[HSE12s] Cu2UAs2(11-20) slab (No. 164), thickness t = 4.0 Å: largest single-site spin moment (m_max) = 1.950 μ_B